Task: estimate the DFT (r2SCAN) result for tetragonal SnMnNa2S4 (space group I-4, No. 82).
Answer: mean atomic volume 25.4 Å3/atom